First-principles data

N_O with added F near the a-HfO2/a-In2O3 interface, a-In2O3 side of interface 1, d = 2.3 Å | HSE06 (remark: one site in one model; the glass itself may hold the carrier; includes a wider rearrangement of the stack; this method missed its lab check) | trap energy ET − EV for the +4/+3 transition, with respect to the a-In2O3 valence band: 1.71 eV